Calculated properties

| Formula | Space group | System | Method | Result |
|---|---|---|---|---|
| trigonal Ir2Ni | P-3m1 | - | PBEsol+DMFT | largest lasting moment of a d shell in the paramagnet 0.164 μB; largest instantaneous moment of a d shell 1.051 μB; mass enhancement of the quasiparticles 1.287 |
| rhombohedral Hg5S3SeTe | R3m | - | r2SCAN | formation energy -0.20 eV/atom |
| monoclinic Ca6Se3O2 | C2/m | -1% biaxial strain in the (001) plane | evGW@r2SCAN | calculated smallest direct gap 1.968 eV |
| Zr2Ag3 | I4/mmm | - | r2SCAN | volume 19.4 Å³/atom |
| monoclinic Na3Tl2InO6 | C2/m | - | LDA | hole mass (harmonic mean over directions) 1.250 m_e |
| tetragonal RbCdAs | P4/nmm | - | PBEsol | lowest optical phonon at the zone centre (negative if imaginary) 54.52 cm⁻¹ |
| BaSrCdF6 | Imm2 | - | vdW-DF2 | calculated band gap 4.24 eV |
| tetragonal HfNbIn | I4mm | - | mBEEF | formation energy -0.08 eV/atom |
| orthorhombic Ni2SeO | Fmmm | - | TM | density of states within about 0.4 eV of the Fermi level 0.747 states/eV per atom |
| tetragonal Tl2MnSnS4 | I-42m | - | MACE-MPA-0 (machine-learned potential) | highest zone-centre vibration of the computed cell 336.6 cm⁻¹ |
| monoclinic Mg5S3Se2 | Cm | -1.2% biaxial strain in the (001) plane | PET-OMAD-S (machine-learned potential) | energy relative to the unstrained cell 1.265 meV/atom; mean in-plane stress, positive in tension -0.698 GPa |
| ScRhPtIn | I-4m2 | - | PET-OMat-S (machine-learned potential) | shear modulus (Hill average) 62.67 GPa; Young's modulus (Hill average) 164.5 GPa; elastic constant C11 204.2 GPa; elastic constant C12 104.4 GPa; elastic constant C13 125.6 GPa; elastic constant C33 197.5 GPa |